compound & space group & case & theory & valence band maximum below the vacuum level [eV] \\
\hline
F6 K2 Na1 Sc1 & - & thin film exposing the (100) face, thickness ≈ 12 Å & N12 & 6.7 \\
Mg2Nb2O7 & C2/m & (110) surface, 5.2 Å film & DFT-LDA & 7.5 \\